With r²SCAN, we obtain for CaPd₂Au (space group P4/mmm) a gold electric field gradient (V_zz) of -18.8 ×10²¹ V/m², an asymmetry parameter of the electric field gradient at Au of 0.00, an abs(C_Q) for Au of 248 MHz and a highest ν_NQR(Au) of 124 MHz.